Simulation summary

Crystal, Symmetry, Case, Functional, Remark, Result, experiment
SnIn3I5, P2_12_12_1, -, hybrid DFT (HSE06), -, "n-type Fermi surface complexity factor Nv*K* from HSE06 2.4; me* (HSE06, lightest direction) 0.63 m_0; largest principal electron effective mass (HSE06) 1.53 m_0; min[E_CB2(k) − E_CB1(k)] for k near the CBM (HSE06) 0.03 eV; assured n-type complexity factor calculated with the HSE06 hybrid functional 1.8; assured electron DOS mass mde calculated with the HSE06 hybrid functional 1.44 m_0", -
BeCdSn2As4, I-42m, (114) surface, r2SCAN+rVV10, may be polar, surface formation energy 0.86 J m⁻², -
AlCo3Fe2 (01-11), P-3m1, -, DFT (r2SCAN), -, E_vac − EF 4.13 eV, -
Cu2BeSnSe4, I-4, "temperature: 300, grain: 20, mass of: Sn, mass: 64.0", "Boltzmann equation in r2SCAN+rVV10, with Sn's mass set to 64", -, "average lattice thermal conductivity at room temperature for a grain size of 20 nm (BTE, r2SCAN, atomic mass of one element modified) 1.46 W/m-K", -
cadmium polonide, F-43m, -, hybrid DFT (HSE06), -, calculated minimum vertical gap between the valence and conduction bands 0.18 eV, -
cadmium cyanamide, R-3m, -, an optimally tuned hybrid (PBE-based), -, tuned fraction of short-range exact exchange 27.6 %; ⟨r²⟩ − ⟨r⟩² of the Wannier function used for tuning 4.64 Å², -
Sn2TlSe3, P-3m1, -, r2SCAN+rVV10, -, shear elastic modulus 16 GPa; Young's modulus (Y) 44 GPa, -
Cd3Se2S, Cc, (010) surface, r2SCAN+rVV10, -, surface formation energy 0.52 J m⁻², -
BaMg5Sn2, P4/mmm, -, DFT (r2SCAN), -, calculated energy band gap 0.00 eV, -
Cd4CaBa, P6/mmm, -, DFT (r2SCAN), -, ρ_calc 5.80 g/cm3; energy relative to competing phases -4 meV/atom; cohesive energy Ec 1.78 eV atom⁻¹; DOS at EF 0.86 per eV per atom, -
Zn2CdMgS4, I-42m, -, "a model fitted to full electron-phonon transport (PBEsol, on bands fitted to HSE06's)", -, maximum n-type power factor 3.7 μW/(cm K²), -
AlZn2AgSe4 (1 0 2), I-42m, -, DFT (r2SCAN), -, surface formation energy 0.43 J m⁻², -
rock-salt tantalum carbide, -, -, anisotropic Eliashberg theory in r2SCAN, -, "Tc (anisotropic Eliashberg, r2SCAN) 11.7 K", superconducting temperature = 10.2 K
Ba4Zr3O10, I4/mmm, -, hybrid DFT (HSE06), -, calculated minimum vertical gap between the valence and conduction bands 4.89 eV; calculated fundamental gap including spin–orbit effects 4.68 eV, -
FeB-type HfSi, Pnma, -, "r2SCAN, harmonic", -, "maximum phonon energy ħω_max (r²SCAN) 420 cm⁻¹; ω_min at cell-doubling q-points (r2SCAN, negative if imaginary) 74 cm⁻¹; upper bound of the lowest-frequency phonon gap divided by its lower bound (r²SCAN calculation, 1 without a gap) 1.89", -
Cu2FeSiS4, Pmn21, -, DFT (r2SCAN), -, shear elastic modulus 34 GPa; Young's modulus (Y) 90 GPa, -